Computed values

We ran HSE06 on rhombohedral Ga4BP4Sb(11-20) surface [R3m, rhombohedral] (5.7 Å film) (remark: doubtful: it includes the strain energy of another functional's geometry) and found that its surface energy γ is 0.47 J/m^2.
When Ag substituting for Pt in La2PtCu3 [Fmmm] (1 in 6) is calculated with r2SCAN+SOC, the DOS within ~0.4 eV of E_F is 0.609 states/eV per atom.
We ran vdW-DF on hexagonal In3Au2(0001) surface [P63/mmc, hexagonal] (19.9 Å film) and found that its work function is 3.66 eV.
We ran MACE-MPA-0 (machine-learned potential) on tetragonal Mn2TaHf [P4/mmm, tetragonal] and found that its average volume per atom is 15.0 Å³ per atom.
We ran PBEsol on tetragonal Pt2MnTa [P4/mmm, tetragonal] and found that its DOS within ~0.4 eV of E_F is 0.464 states/eV per atom, its degree of spin polarisation around E_F is -41.98 % and its maximum spin magnetic moment on a single atom is 2.389 Bohr magnetons.
We ran r2SCAN on orthorhombic AlIn4P4Sb [Imm2, orthorhombic] and found that its average volume per atom is 26.2 Å³ per atom.
When a neutral Mg monovacancy in orthorhombic BiIn5Mg2 [Pbam, orthorhombic] (32-atom cell) is calculated with PBEsol, the DOS within ~0.4 eV of E_F is 0.450 states/eV per atom.
We ran WC on a sheet of MoTi2S6 and found that its calculated electronic band gap is 0.00 eV.
We ran r2SCAN+rVV10 on a sheet of rhombohedral GeBi2S4 [R-3m, rhombohedral] (2 layers) and found that its energy of cleavage is 0.29 J/m^2.
We ran rev-vdW-DF2 on a sheet of monoclinic At2Br [C2, monoclinic] (1 layer) and found that its calculated direct band gap is 1.051 eV.
We ran r2SCAN+SOC on the (11-20) surface of SrAuP [P-6m2] (4.3 Å film) and found that its ionization potential is 3.39 eV.
When Mg2Zn3S4Se [Cm] is calculated with PBEsol, the hole effective mass (harmonic mean over directions) is 0.554 m_e, the G_VRH is 25.24 GPa, the Hill-averaged Young's modulus is 67.21 GPa, the Poisson's ratio ν_H in the Hill approximation is 0.332 and the isotropic aggregate V_P is 5.308 km s⁻¹.
We ran PBEsol on hexagonal In3Pd2Sc3(10-10) surface [P-62m, hexagonal] (19.2 Å film) and found that its surface energy γ is 1.59 J/m^2.
We ran rev-vdW-DF2 on cubic IrNb3 [Pm-3n, cubic] and found that its DOS within ~0.4 eV of E_F is 0.784 states/eV per atom.
We ran MS-B86bl on a Hf-on-Zr substitution (site 1 of 2) in monoclinic TiZr4C5 [C2/m, monoclinic] (1 in 12) (remark: doubtful: it includes the strain energy of another functional's geometry) and found that its substitutional energy is -0.14 eV.
We ran PBEsol on rhombohedral MoSrF6 [R-3, rhombohedral] and found that its DOS within ~0.4 eV of E_F is 0.516 states/eV per atom, its degree of spin polarisation around E_F is 100 % and its maximum spin magnetic moment on a single atom is 1.234 Bohr magnetons.